DFT results

## tetragonal Fe3Ni2 (I4/mmm)
r2SCAN results
cell volume per atom: 11 A^3/atom

## rhombohedral Ge3Ir2Te3 (R-3)
r²SCAN+rVV10 results
cell volume per atom: 23 A^3/atom

## tetragonal Mn2Si3 (P-4c2)
r2SCAN results
cell volume per atom: 12 A^3/atom

## orthorhombic MgZnS2 (Pmc21)
HSE06 results
enthalpy of formation: -1.3 eV/atom

## tetragonal Zr3TiN4 (I4/mmm)
isotropic Eliashberg theory in PBEsol results
superconducting T_c within the isotropic approximation to Eliashberg theory: 12.2 K

## Ga2IrNb3O12 (P21/c), (013) surface
r2SCAN results
surface energy: 1.0 J m⁻²

## orthorhombic MgZn2O3 (Cmc21), temperature: 300
Boltzmann equation in r²SCAN results
average κ_L at 300 K (BTE, r2SCAN): 26.18 W/mK
r2SCAN phonon thermal conductivity κ_ph in the direction of poorest heat conduction at 300 K: 24.0 W/mK
highest-to-lowest directional ratio of lattice thermal conductivity κ_l at 300 K obtained by solving the BTE with r2SCAN force constants: 1.24
average relative linewidth ⟨Γ/ω⟩ at 300 K from the r2SCAN phonon Boltzmann equation: 0.95 %
relative coherence contribution to the lattice thermal conductivity at 300 K (BTE, r2SCAN): 0.82 %

## CuGaGeTe4 (I-4)
HSE06 results
calculated E_gap: 1.0 eV

## monoclinic NaNi2O4 (P21/m), temperature: 300
r²SCAN+U results
remark: without scattering by spins
largest eigenvalue of κ_lat (r2SCAN+U, phonon BTE, T = 300 K): 23.08 W/mK
average lattice thermal conductivity of the isotopically pure crystal at 300 K (BTE, r2SCAN+U): 13.88 W/mK
lattice thermal conductivity along the a axis at 300 K from the Boltzmann transport equation with r2SCAN+U: 14.41 W/mK
r2SCAN+U phonon thermal conductivity in the b direction at 300 K from the Boltzmann transport equation: 23.08 W/mK
phonon thermal conductivity in the c direction at 300 K from the BTE with r2SCAN+U force constants: 4.02 W/mK

## tetragonal Zn11Pb (I41/amd)
r2SCAN results
ρ: 8.03 g cm⁻³
crystal binding energy relative to isolated atoms: 1.55 eV/atom
DOS(E_F): 0.21 per eV per atom

## orthorhombic Pd5Cu2In2 (Cmcm), spin-orbit: if heavy
phonons alone in r²SCAN, at 300 K results
phonon contribution to the electrical resistivity at 300 K at the r2SCAN level, with any spin-orbit coupling (SOC) correction included: 4.15 uOhm cm
electron λ_mfp (300 K, r2SCAN, any SOC correction applied): 31.4 nm

## RhAl3 (Cmcm)
r2SCAN results
magnetic moment: 0.0 μB/atom

## trigonal Li2MgHfNb2W3O18 (P3)
r2SCAN results
incompressibility: 106 GPa

## orthorhombic BaLaGaO4 (P212121), temperature: 300
Boltzmann equation in r²SCAN results
average κ_L at 300 K (BTE, r2SCAN): 2.00 W/mK
highest-to-lowest directional ratio of lattice thermal conductivity κ_l at 300 K obtained by solving the BTE with r2SCAN force constants: 1.11
mean relative phonon linewidth at 300 K (r2SCAN): 3.3 %
relative coherence contribution to the lattice thermal conductivity at 300 K (BTE, r2SCAN): 22.14 %

## orthorhombic RaSrGe (Pnma)
r2SCAN results
cell volume per atom: 38 A^3/atom

## tetragonal CdGa2SiP4 (I-42m)
r2SCAN results
cell volume per atom: 21 A^3/atom